{"formula": "intermetallic Li8Pb3", "sg": "C2/m", "case": "(110) face, 12.1 Å slab", "xc": "HSE06", "density of electronic states g(E) within roughly 0.2 eV on either side of the Fermi level [states/eV per atom]": 0.223}
{"formula": "YCo2BGe", "sg": "I4mm", "xc": "vdW-DF3-opt1", "density of electronic states g(E) within roughly 0.2 eV on either side of the Fermi level [states/eV per atom]": 0.494}